Computed values

Within PET-OMAD-S (machine-learned potential), NaGeP (P63mc, No. 186) is found to have a lowest optical phonon at the zone centre (negative if imaginary) of 50.33 cm⁻¹.
Within DFT (r2SCAN), ScRhGa (P-6m2, No. 187) is found to have an energy of formation of -0.86 eV/atom.
Within HSE12s+SOC, Ba2MgIn3 (Cm, No. 8) (at p = 1 GPa) is found to have a density of states within about 0.2 eV of the Fermi level of 0.444 states/eV per atom.
Within hybrid DFT (HSE06), Ge5Si2C (P3m1, No. 156) (ε_[11-20] = +1.5%, uniaxial) is found to have a volume of 19.5 Å³/atom.
SnPb3Se3Te (R3m, No. 160) was studied in DD-RSH-CAM, where its computed band gap equals 1.36 eV.
SrNi2Si2 (I4/mmm, No. 139) (-1.2% (001) biaxial strain) was studied in DFT (r2SCAN), where its density of states within about 0.2 eV of the Fermi level equals 0.555 states/eV per atom, its energy relative to the unstrained cell equals 2.410 meV/atom and its mean in-plane stress, positive in tension equals -2.171 GPa.
Within BEEF-vdW, MnGaGe (P4/nmm) is found to have a density of states within about 0.2 eV of the Fermi level of 0.486 states/eV per atom, a spin polarisation near the Fermi level of 25.33 % and a largest spin moment on one atom of 2.318 μB. In experiments on MnGaGe (P4/nmm), the ordered moment is 1.66 μB (Cu2Sb type, for Mn, M(I) site).
Within DFT-LDA, RbKPtH2 (R3m, No. 160) is found to have a static permittivity of 5.7.
Within HSE03+SOC, Ta2W2Cu (C2/m, No. 12) is found to have a density of states within about 0.2 eV of the Fermi level of 0.618 states/eV per atom.
Mg4TeSe3 (Pm-3m) (-2% biaxial strain in the (111) plane) was studied in hybrid DFT (HSE06), where its lattice constant a equals 5.545 Å, its density equals 4.500 g/cm³, its mean distance to the nearest neighbour equals 2.773 Å, its shortest distance from Mg to its first shell of neighbours equals 2.773 Å, its longest distance from Mg to its first shell of neighbours equals 2.773 Å and its strain normal to the (111) plane equals 1.168 %.
AlIn3N2PAs (Cm, No. 8) was studied in hybrid DFT (HSE06), where its computed band gap equals 0.00 eV.
MgCdZnO3 (P3m1) (at 15 GPa) was studied in DFT (PBEsol), where its volume equals 11.9 Å³/atom.
NaLi2P (Fm-3m, No. 225) was studied in DFT (PBEsol), where its energy of formation equals -0.56 eV/atom.
AgNa2LaI6 (R3) was studied in DFT (PBEsol), where its shear modulus (Hill average) equals 5.35 GPa, its Young's modulus (Hill average) equals 14.70 GPa, its elastic constant C11 equals 24.95 GPa, its elastic constant C12 equals 14.86 GPa and its elastic constant C13 equals 16.44 GPa.
Within r2SCAN+rVV10, NiIn2S4 (C2/m) is found to have a bulk modulus of 41 GPa.
Within hybrid DFT (HSE06), VPtGa2 (P4/mmm, No. 123) is found to have an elastic Debye temperature of 319.2 K.